[RPBE ΔSCF on r²SCAN+rVV10 geometries] W(110) (clean surface), surface W atom (bonded to 10 W, and to 2 C and N of the adsorbate; level with the adsorbate-free surface's top heavy atom) beside intact adsorbed imidazole, adsorbed at a surface density of 0.88 × 10¹⁴ per cm² (remark: its lab check passed, but had no case like this): Fermi-referenced W 4f7/2 XPS binding energy calibrated to a single measured peak = 31.14 eV, W 4f7/2 core-level shift with respect to the substrate line = -0.25 eV